Computed values

[r²SCAN] Ag₄Pd₅ in #139: bulk elastic modulus = 144 GPa